Q: What does DFT (r2SCAN) give for the (1 0 5) surface of YCo2Si2 (I4/mmm, #139) (no spin)?
A: The surface energy is 2.01 J/m2.